First-principles data

DFT (r2SCAN) gives Mg₄BaSi₃ (space group P4/mmm) a mass density of 2.90 g/cm^3, an E_compound − E_competing phases of -11 meV/atom, an E_coh of 3.20 eV atom⁻¹ and a density of states at the Fermi level of 0.11 per eV per atom.
DFT (r2SCAN) gives the (001) facet of W₂Tb₂C₃ (space group C2/m) a surface energy of 2.03 J/m^2.
r2SCAN+rVV10 gives CaPt2In7 (space group I4/mmm) a net magnetization of 0.00 Bohr magnetons per atom.
a learned potential (on structures that it relaxed and DFT didn't) gives ScNa₃Br₆ (space group P3̄1c) (ion: Na, by: vacancy, directions: 1) a MLIP migration energy for vacancy-mediated Na diffusion along the most favorable pathway of 0.39 eV.